First-principles data

crystal  symmetry  system  method  N vibrational energy ħω (lowest of three modes, frozen host lattice) [meV]  ħω_2 of N in the frozen host (ω1 ≤ ω2 ≤ ω3) [meV]  highest vibrational mode energy ħω of N (host atoms fixed) [meV]
TaSi2  P6_222  N trapped at a vacancy of Ta, nearest neighbors of N: 4 Si  r2SCAN  53  64  71